methylated amorphous SiO2 with 2.8 × 10¹⁴ Si-CH3/cm² and 1.4 × 10¹⁴ OH/cm² (SiOCH model), 3-hexyne adsorbed, cell footprint 1.45 nm² by transition-state theory on optB88-vdW//r²SCAN+rVV10 (remark: not checked against measurements; one patch of a glass that a learned potential made; the slab may have a lower form) => Arrhenius Ea for molecular desorption at 250 °C 0.83 eV, log10 of the molecular desorption rate constant in s⁻¹ at 150 °C 6.7, log10 of the molecular desorption rate constant in s⁻¹ at 250 °C 8.6, log10 of the molecular desorption rate constant in s⁻¹ at 350 °C 9.9, log10 of the molecular desorption rate constant in s⁻¹ at 450 °C 10.8